When 1T-PdTe2 (+2.4% biaxial strain in (0001), no Poisson relaxation) is calculated with GGA-PBEsol, the resistivity times mean free path, ρλ (in the basal plane) is 13.08 10⁻¹⁶ Ω m², the resistivity times mean free path, ρλ (along c) is 16.03 10⁻¹⁶ Ω m², the energy relative to the unstrained cell is 14.61 meV/atom and the mean in-plane stress, positive in tension is 3.869 GPa. When RbTlO2 (R-3m) is calculated with PBE0@PBE, the computed smallest direct gap is 2.878 eV.